Computed values

Ba2Ag6AuZn (space group C2/m) | r²SCAN | real permittivity ε′ at 633 nm: -10 | absorptive part ε<sub>2</sub> of the complex permittivity for 633 nm light: 11
Sr<sub>2</sub>Al<sub>7</sub>Ge (space group P4mm, #99) | r²SCAN | real permittivity ε′ at 633 nm: 6.0 | absorptive part ε<sub>2</sub> of the complex permittivity for 633 nm light: 29
Ni12GeB5 (space group Immm) | r²SCAN | real permittivity ε′ at 633 nm: -6.8 | absorptive part ε<sub>2</sub> of the complex permittivity for 633 nm light: 21
Y<sub>2</sub>AlSn (space group Amm2, #38) | r²SCAN | real permittivity ε′ at 633 nm: 6.4 | absorptive part ε<sub>2</sub> of the complex permittivity for 633 nm light: 14